GeH2 on the hydroxylated (0001) face of alpha-phase Al2O3 bearing 15.3 bridging OH nm⁻², adsorbed as the whole molecule, 0.73 per square nanometre; r2SCAN+rVV10; shortest bond from adsorbate Ge to surface O 2.06 Å; largest change in Ge-H bond length on adsorption 0.019 Å